Simulation summary

## OH-covered SiO<sub>2</sub> (101) surface (α-cristobalite model) with 4.9 (Si-O)3Si-OH groups per nm², etch step (*CH2)2(*O)SiF + HF(g) + HF(g) → (*CH2)(*O)SiF2 + *CH3 + HF(g) (HF breaking the Si-C back bond, with a second HF as the proton's relay; CH2 in place of two of the site's O neighbours), 1.63 nm² surface cell
r²SCAN+rVV10 results
Bader charge of the reacting Si atom at the transition state: 3.19 e
Bader charge of the reacting C atom at the transition state: -1.43 e